## Pb2MgS2Se (Immm, no. 71)
HSE06 results
ΔHf: -0.8 eV/atom